First-principles data

InGaZnO4 in the amorphous state, Ga atom (bonded to 4 O; 2.29 Å from the defect) at an O vacancy (charge +2; the missing O was bonded to 2 Ga and 1 Zn; nearest metals Ga at 2.3 Å, Zn at 2.4 Å, Ga at 2.4 Å, Ga at 3.1 Å and In at 3.5 Å) by LAK on r2SCAN geometries (remark: such values missed their lab check; a learned potential made the glass; the sign means little, as η is near 1) => quadrupole coupling C_Q of ⁷¹Ga -21.1 MHz